First-principles data

When Nb₂WGe₂ (space group P4/mbm) is calculated with DFT (PBEsol) (remark: without LO-TO splitting), the highest phonon wavenumber at q = 0 (without LO–TO splitting) is 306 cm^-1.
When CrAu₃ (space group Pm3̄m) is calculated with DFT-LDA (remark: without LO-TO splitting), the highest phonon wavenumber at q = 0 (without LO–TO splitting) is 189 cm^-1.
When C₇H₃F₂P (space group P2₁/m) is calculated with PET-MAD-S 1.6+D3(BJ) (machine-learned potential) (remark: without LO-TO splitting), the highest phonon wavenumber at q = 0 (without LO–TO splitting) is 3236 cm^-1.
We ran SevenNet-0+D3(BJ) (machine-learned potential) on HfZrN₂O (space group I4mm) (remark: without LO-TO splitting) and found that its highest phonon wavenumber at q = 0 (without LO–TO splitting) is 688 cm^-1.
We ran DFT (PBEsol) on Pb2MgZnS4 (space group Pmm2) (remark: without LO-TO splitting) and found that its highest phonon wavenumber at q = 0 (without LO–TO splitting) is 278 cm^-1.
When BiSbSeTe2 (space group C2) is calculated with DFT (PBEsol) (remark: without LO-TO splitting), the highest phonon wavenumber at q = 0 (without LO–TO splitting) is 177 cm^-1.
When Ag₂HgSnSTe₃ (space group Cm) is calculated with PET-OMat-S (machine-learned potential) (remark: without LO-TO splitting), the highest phonon wavenumber at q = 0 (without LO–TO splitting) is 276 cm^-1.
When FeMnPtAu₅ (space group Pmm2) is calculated with PET-OMat-S (machine-learned potential) (remark: without LO-TO splitting), the highest phonon wavenumber at q = 0 (without LO–TO splitting) is 178 cm^-1.
When Hg₄SSe₂Te (space group P4̄m2) is calculated with Stillinger-Weber (force field) (remark: without LO-TO splitting), the highest phonon wavenumber at q = 0 (without LO–TO splitting) is 333 cm^-1.
We ran PET-OMAD-S (machine-learned potential) on Nb₆Re (space group R3̄) (remark: without LO-TO splitting) and found that its highest phonon wavenumber at q = 0 (without LO–TO splitting) is 205 cm^-1.
We ran MACE-MPA-0 (machine-learned potential) on Hg₂Tl₄SeS (space group P2/m) (remark: doubtful: it relaxed to a cell whose proportions differ from the given one's by over 8%; without LO-TO splitting) and found that its highest phonon wavenumber at q = 0 (without LO–TO splitting) is 176 cm^-1.
When SrCu₂SiS₄ (space group I4̄2m) is calculated with MACE-MPA-0 (machine-learned potential) (remark: doubtful: it relaxed to a cell whose proportions differ from the given one's by over 8%; without LO-TO splitting), the highest phonon wavenumber at q = 0 (without LO–TO splitting) is 480 cm^-1.
We ran DFT (PBEsol) on Li₃BrI₂ (space group Imm2) (remark: without LO-TO splitting) and found that its highest phonon wavenumber at q = 0 (without LO–TO splitting) is 339 cm^-1.
When VZnCd₂Sn₃ (space group C2/m) is calculated with DFT (PBEsol) (remark: not the ground state; without LO-TO splitting), the highest phonon wavenumber at q = 0 (without LO–TO splitting) is 205 cm^-1.
When YCdAl₄ (space group F4̄3m) is calculated with SevenNet-0 (machine-learned potential) (remark: without LO-TO splitting), the highest phonon wavenumber at q = 0 (without LO–TO splitting) is 336 cm^-1.
We ran HSE06 hybrid DFT on Ni₂PdIn₂ (space group P3m1) (remark: without LO-TO splitting) and found that its highest phonon wavenumber at q = 0 (without LO–TO splitting) is 256 cm^-1.
We ran DFT (PBEsol) on NbZn₂Sn (space group P4/mmm) (remark: without LO-TO splitting) and found that its highest phonon wavenumber at q = 0 (without LO–TO splitting) is 220 cm^-1.
When NiCuAl₂ (space group P4/mmm) is calculated with r2SCAN meta-GGA (remark: without LO-TO splitting), the highest phonon wavenumber at q = 0 (without LO–TO splitting) is 359 cm^-1.
We ran PET-OMat-S (machine-learned potential) on Na₂CaSiSe₄ (space group I4̄2m) (remark: without LO-TO splitting) and found that its highest phonon wavenumber at q = 0 (without LO–TO splitting) is 397 cm^-1.
We ran MACE-MPA-0 (machine-learned potential) on TaAu₅ (space group Cmmm) (remark: doubtful: it relaxed to a cell whose proportions differ from the given one's by over 8%; without LO-TO splitting) and found that its highest phonon wavenumber at q = 0 (without LO–TO splitting) is 129 cm^-1.
When Ag₂In₂S₃Te (space group C2) is calculated with r2SCAN meta-GGA (remark: without LO-TO splitting), the highest phonon wavenumber at q = 0 (without LO–TO splitting) is 308 cm^-1.
When ordered Hf₀.₅Ti₀.₅O₂ (space group P4̄2₁m) (+0.5% (001) biaxial strain) is calculated with DFT (PBEsol) (remark: without LO-TO splitting), the highest phonon wavenumber at q = 0 (without LO–TO splitting) is 791 cm^-1.
We ran PET-MAD-S 1.6 (machine-learned potential) on KBaP (space group F-43m) (remark: without LO-TO splitting) and found that its highest phonon wavenumber at q = 0 (without LO–TO splitting) is 182 cm^-1.
We ran MACE-MPA-0 (machine-learned potential) on Zn2Cd3Hg3Se2Te6 (space group P1) (remark: without LO-TO splitting) and found that its highest phonon wavenumber at q = 0 (without LO–TO splitting) is 161 cm^-1.